Calculated properties

crystal & space group & system & theory & remark & result \\
\hline
gas-phase protolysis NbH3Cp2 + HCOOH → NbH2(HCOO)Cp2 + H2 & - & - & ωB97X-D3(BJ) & - & Δ‡S at 298 K and 1 bar (singlet PES, referenced to separated reactants) -157.2 J/(mol K); ZPE contribution to ΔH‡ relative to the separated reactants on the singlet surface -8.2 kJ/mol \\
α-cristobalite SiO$_{2}$(101) surface with 4.9 single silanol groups per nm² & - & C atom (in C8H12HfNO2; bonded to H, 2 C and Hf; one of 5 alike) of the adsorbed product of the step O-Hf(C5H5)(NMe2)2* + HCOOH → O-Hf(C5H5)(NMe2)(O2CH)* + HNMe2 (earlier: HfCp(NMe2)3 binds at O-H and loses NMe2 as HNMe2), 0.61 nm⁻² coverage & HSE06 ΔSCF on r2SCAN+rVV10 geometries & not checked against measurements; the product may have lower forms & C 1s XPS chemical shift vs. C bonded to H, 2 C and Hf in the free HfCp(NMe2)3 molecule 0.38 eV \\
clean RuAl(110) surface & - & ordered monolayer of the thiol C11H22S (R-SH → RS* + ½ H2, R = undec-10-enyl), coverage 3.99 molecules nm⁻², 1 per surface cell & optB88-vdW on rev-vdW-DF2 geometries & not checked against measurements; r2SCAN+rVV10's magnetism here may be an artefact & average reaction energy per adsorbate (uncoated surface and gas as reference, negative = favourable) -3.26 eV \\
amorphous Hf0.5Zr0.5O2 on amorphous SiO2 & - & O atom (bonded to 2 Zr at 2.04 to 2.12 Å and 1 Hf at 2.21 Å; 3.5 Å from the defect's centre; 1.3 Å into the amorphous Hf0.5Zr0.5O2 from the interface) at an O vacancy (charge +2; 2.7 Å into the amorphous Hf0.5Zr0.5O2 from the interface) in a stack & HSE06 ΔSCF & atoms' shifts narrowly missed their lab check; one small model of the interface; includes a wider rearrangement of the stack; atoms move off their sites & O 1s chemical shift from the average binding energy in the bulk-like region of the amorphous Hf$_{0.5}$Zr$_{0.5}$O$_{2}$ in the absence of the defect 0.83 eV \\
In-Ga-Zn oxide (amorphous, 2:1:3 metal atomic ratio) & - & In atom (bonded to 6 O; 3.20 Å from the defect) at an O vacancy (charge +2; the missing O was bonded to 2 In and 1 Zn; nearest metals Zn at 2.1 Å, In at 2.4 Å, In at 2.8 Å, Zn at 3.1 Å and Zn at 3.1 Å) & DFT-r2SCAN & not checked against measurements; a learned potential made the glass; includes a lasting rearrangement of the glass; without the cell's charged background, about 0.2 eV higher per unit of positive charge; with the core hole its sign may differ & In 1s binding energy shift without final-state effects, relative to the In average in the defect-free film 0.02 eV; initial-state chemical shift of the In 1s XPS binding energy from the same atom's defect-free value -0.12 eV \\
4H-CSi & - & Sc dopant on a Si site, 4H polytype, charge -1, on the Si site with 4 C at 1.88 to 1.89 Å, atom: Si with 4 C at 1.82 to 1.90 Å, 3.1 Å from the defect & r2SCAN ΔSCF & such values missed their lab check; the frozen core may make Si's shifts 10 to 20% too large & Si 2p BE shift referenced to the same crystallographic site in the pristine host -0.51 eV; Si 2p BE shift referenced to the mean over Si sites in the pristine host -0.52 eV; Si 2p BE shift due to initial-state effects, relative to the same lattice site in the pristine bulk -0.50 eV; final-state contribution to the Si 2p core-level shift relative to the same site in the perfect crystal -0.01 eV \\
orthorhombic HfO$_{2}$ & Pca2$_{1}$ & polar orthorhombic phase (b < c < a), tension in the [001] direction, other stresses zero & DFT-r2SCAN & - & deformation energy ΔE at 1% strain in tension 1.2 meV/atom; deformation energy ΔE at 2.5% strain in tension 7.7 meV/atom; deformation energy ΔE at 5% strain in tension 30.5 meV/atom; deformation energy ΔE at 7.5% strain in tension 66.2 meV/atom; deformation energy ΔE at 8.8% strain in tension 87.6 meV/atom; deformation energy ΔE at 9.1% strain in tension 93.9 meV/atom \\
amorphous Ga-Zn mixed oxide with a molar Ga-to-Zn ratio of 2:1 & - & Zn atom (bonded to 4 O; 3.15 Å from the defect) at an O vacancy (charge +2; the missing O was bonded to 2 Ga and 1 Zn; nearest metals Zn at 1.7 Å, Ga at 2.2 Å, Ga at 2.6 Å, Ga at 3.1 Å and Zn at 3.1 Å) & HSE06 on r2SCAN geometries & such values missed their lab check; a learned potential made the glass; includes a lasting rearrangement of the glass & ⁶⁷Zn C_Q -23.7 MHz \\
polar o-phase (Pca21) Hf$_{0.5}$Zr$_{0.5}$O$_{2}$ (001) film with 6 layers of metal ions and vacuum on both sides & - & polar axis c, Hf and Zr in alternate planes, with 1 × (O²⁻ added on the positive face and O²⁻ taken off on the negative face) per 26 Å² cell, faces named by its polarization as cut & r2SCAN+rVV10 & not checked against measurements; the film left that phase as it relaxed, and what it became depends on the search; rough, as the bare film leaves this phase & formation energy per surface charge pair, referenced to the bare film (negative values are favorable) 0.000 eV \\
cubic Cu & Fm$\bar{3}$m & (111) cleavage through a layer of substitutional Al on Cu sites, Al coverage 2.01 atoms nm⁻² or 1 per 9 primitive 1×1 cells, no net cell charge, cleavage through a 2.06 Å interlayer gap, Al on the relaxed free surface after separation & DFT-r2SCAN & - & work function φ (of the face with Al) 4.86 eV \\
amorphous SiO$_{2}$/monolayer MoS$_{2}$ stack & - & O atom (bonded to 2 Si at 1.62 Å with an angle of 129°; 5.3 Å from the defect's centre; 6.3 Å into the amorphous SiO2 from the interface) at an O vacancy (charge 0; 2.7 Å into the amorphous SiO2 from the interface) in a stack & HSE06 ΔSCF on HSE06+D3(BJ) geometries & atoms' shifts narrowly missed their lab check; one small model of the interface & O 1s chemical shift from the average binding energy in the bulk-like region of the amorphous SiO$_{2}$ in the absence of the defect -0.15 eV \\
a single Os adatom on bare TaC(100) & - & - & r2SCAN+rVV10 & - & minimum adatom–C distance in the ground-state adsorption geometry 1.86 Å; height h at the preferred adsorption site, above the top atom of the clean surface 1.66 Å; net atomic charge from Bader analysis at the most stable site -0.56 e; size of the adatom's Hirshfeld spin moment at its lowest-energy binding site 0.00 Bohr magnetons \\
wurtzite BeO & P63mc & B on Be's site next to interstitial H, charge -2, atom: O with 3 Be at 1.57 to 1.67 Å and 1 B at 1.59 Å, 1.6 Å from the defect & r2SCAN ΔSCF & such values missed their lab check & O 1s BE shift vs. pristine crystal -1.21 eV; initial-state component of the oxygen 1s XPS chemical shift, referenced to the defect-free host -0.89 eV; ΔE$_{B}$(O 1s) due to final-state effects (vs. the pristine host) -0.32 eV \\
corundum (Al$_{2}$O$_{3}$) & - & complex of a Ge dopant on an Al site and a Ge dopant on an Al site, charge -1, spin 1/2, about C1 symmetry, nucleus: Al with 6 O at 1.82 to 1.99 Å, 2.85 Å from the atom with the most spin & DD-PBE0 on HSE06 geometries & this charge is never the stable one & ²⁷Al quadrupolar coupling constant 3.27 MHz; Voronoi spin population of the atom -0.002 electrons \\
Al(CH3CH(CH2)CH3) adsorbed on Al-terminated NiAl(100) & - & - & optB88-vdW//rev-vdW-DF2 & the same calculation in rev-vdW-DF2 missed its lab check & formation energy w.r.t. Al(s) + CH$_{4}$(g) + H$_{2}$(g) 1.06 eV \\
bare C54-TiSi2(001) & - & surface Si atom (bonded to 2 Si and 4 Ti, and to W of the adsorbate; 0.1 Å above the adsorbate-free surface's top heavy atom; one of 2 alike) beside reacted WCl6 (split into Cl3W (on Si and Ti) and 3 × Cl (on Ti)), coverage 0.64 per nm² & r2SCAN on r2SCAN+rVV10 geometries & the thin slab distorts; the surface is metastable, as it has a lower form; other products may be lower & ground-state Bader charge of Si -0.46 e; Bader charge on core-ionised Si, counting the hole's positive charge -1.02 e; full span of initial-state Si 2p3/2 XPS shifts within the set of like atoms (highest − lowest) 0.07 eV \\
Co(CO)$_{3}$(ads) → Co(CO)$_{2}$(ads) + CO(ads) on CoSi$_{2}$(111) (Si termination, Co precoverage 2.7 nm⁻²) & - & surface cell area 1.12 nm² & harmonic transition-state theory on optB88-vdW//rev-vdW-DF2 & the same calculation in rev-vdW-DF2 missed its lab check on clean surfaces' barriers & 200 °C forward rate constant, log10(k/s⁻¹) 11.6; 300 °C forward rate constant, log10(k/s⁻¹) 11.8; 400 °C forward rate constant, log10(k/s⁻¹) 11.9 \\
polar orthorhombic (Pca21) HfO2 with Lu on 6.25% of the cation sites and compensating vacancies on 1.56% of the O sites & - & (111) film at 0% biaxial strain, one quasi-random Hf30Lu2O63 cell, single domain, axis 1 the long one and 3 along the polarization as counted from fluorite & DFT (LDA) & not checked against measurements & C$_{44}$ 90 GPa; C$_{55}$ 91 GPa; C$_{66}$ 129 GPa \\
a-SiOₓ, x = 1.5, with a single Mo interstitial & - & charge state 0, averaged over cells & DFT-r2SCAN & the glass is a bond-switching model; an electronic state is unsure & E$_{strain}$ of the glass (transition state of migration) 5.11 eV \\
amorphous In-Zn mixed oxide with a molar In-to-Zn ratio of 1:1 & - & O atom (bonded to 1 In and 3 Zn; 3.59 Å from the defect) at an O vacancy (charge +2; the missing O was bonded to 1 In and 2 Zn; nearest metals Zn at 2.0 Å, Zn at 2.1 Å, In at 2.2 Å, Zn at 3.4 Å and Zn at 3.6 Å) & DFT-r2SCAN & such values missed their lab check; a learned potential made the glass & nuclear quadrupole coupling constant C_Q of ¹⁷O 3.31 MHz; electric-field-gradient (EFG) asymmetry η 0.63 \\
BPSG dielectric containing three boron and two phosphorus atoms per 14 silicon atoms (represented by Si$_{28}$B$_{6}$P$_{4}$O$_{75}$) & - & reaction Si-O + HCl → Si-Cl + H-O of one molecule with one Si-O bond, one bond selected for low E$_{TS}$, r = 1.61 Å, CN(attacked Si) = 4 O, CN(leaving O) = 2 Si, θ(Si–O–Si) = 140° & transition-state theory on r2SCAN+rVV10 & not checked against measurements; the glass is a bond-switching model; the highest of 2 saddles; the attacked bond doesn't fully break; no tunnelling or back reaction & log₁₀ A (pre-exponential factor A in s⁻¹, with zero-point correction, 900 °C) 12.3 \\
Ru(0001) with one hcp-bound O atom per four top-layer Ru atoms (2×2 periodicity) & - & surface Ru atom (bonded to 9 Ru, and to Cl and Si of the adsorbate; 1.2 Å below the adsorbate-free surface's top heavy atom) beside the adsorbed product of the step Si2Cl6 → SiCl3* + SiCl3* (SiCl3 = trichlorosilyl), 0.99 nm⁻² coverage & PBEsol ΔSCF on r2SCAN+rVV10 geometries & its lab check passed, but had no case like this; the product may have lower forms & Ru 3d5/2 binding energy (referenced to the Fermi level, calibrated to one measured line) 279.80 eV; binding energy offset of the ruthenium 3d5/2 photoemission peak from the substrate's own peak -0.19 eV \\
sinoite (N$_{2}$OSi$_{2}$) & - & complex of a B dopant on a Si site and a C dopant on a N site, charge -1, spin 1/2, about C1 symmetry, nucleus: Si with 1 O at 1.63 Å, 2 N at 1.72 to 1.75 Å and 1 C at 1.81 Å, 1.81 Å from the atom with the most spin & r2SCAN on HSE06 geometries & the isotropic part lacks core polarization & ²⁹Si isotropic hyperfine coupling constant 43.0 MHz; A$_{dip}$(²⁹Si) (A∥ = A$_{iso}$ + 2A_dip) -1.82 MHz \\
zinc-blende ZnS & F-43m & P on Zn's site & r2SCAN with HSE06 band edges & an unsure finite-size correction; the host's gap may be too narrow & (3+/+) defect level above the top of the valence band 0.80 eV; (3+/+) defect level below the bottom of the conduction band 2.57 eV \\